First-principles data

Q: What does PBEsol give for rhombohedral Na4RaP2 (sodium radium phosphide) (space group R-3m) (-3% uniaxial strain along [1-100], other dimensions held) (remark: without LO-TO splitting)?
A: The highest zone-center phonon frequency is 261 cm-1.

Task: estimate the r2SCAN+rVV10 result for orthorhombic Sc6LiCd2Ga3 intermetallic (space group Immm).
Answer: density of states within about 0.4 eV of the Fermi level 0.661 states/eV per atom

Q: What does rVV10 give for BiTeI (space group C2/m)?
A: The lowest optical phonon at the zone centre (negative if imaginary) is 32.26 cm⁻¹.

Q: What does r²SCAN give for tetragonal VWTaO6 (vanadium tungsten tantalum oxide) (space group P4_2nm) (remark: not the ground state)?
A: The density is 8.408 g/cm³, the mean distance to the nearest neighbour is 1.968 Å, the lattice constant a is 4.758 Å, the lattice constant c is 8.927 Å and the mean distance from the W site to its 6 nearest neighbours is 1.981 Å.

Task: estimate the r2SCAN+rVV10 result for delta-Ni2Al3 (space group P-3m1).
Answer: density of states within about 0.2 eV of the Fermi level 0.238 states/eV per atom

Task: estimate the DD-r2SCANH result for rhombohedral K2TaNbO6 (potassium tantalum niobium oxide) (space group R3m).
Answer: calculated smallest direct gap 3.817 eV

Task: estimate the LDA result for MgHgTe2 (space group Pmn21).
Answer: transverse speed of sound in a polycrystal 1.450 km/s and elastic Debye temperature 156.0 K

Q: What does HSE06 give for tetragonal Li2Cs2OIBr (space group I4mm)?
A: The calculated band gap is 3.07 eV.

Task: estimate the PBEsol result for rhombohedral CaNi4O8 (calcium nickel oxide) (space group R-3m) (-1% uniaxial strain along [0001]) (remark: without LO-TO splitting).
Answer: highest zone-center phonon frequency 607 cm-1

Q: What does HSE06 give for rhombohedral BaPdZn2 intermetallic (space group R-3m) (+2.4% biaxial strain in the (0001) plane)?
A: The lowest optical phonon at the zone centre (negative if imaginary) is 46.69 cm⁻¹.

Task: estimate the SevenNet-l3i5 (machine-learned potential) result for orthorhombic Nb3B4 (niobium boride) (space group Immm) (remark: without LO-TO splitting).
Answer: highest zone-center phonon frequency 730 cm-1

Task: estimate the HSE06 result for monoclinic CdAg2SiSSe3 (space group Cm) (+2% biaxial strain in the (001) plane, other dimensions held) (remark: without LO-TO splitting).
Answer: highest zone-center phonon frequency 462 cm-1